First-principles data

r2SCAN+U+rVV10 gives Cl₈Rb₆V [Fm3̄m] a mean Bader basin volume (Rb) of 28.0 Å³, a mean Bader basin volume (V) of 12.1 Å³ and a mean Bader basin volume (Cl) of 35.3 Å³.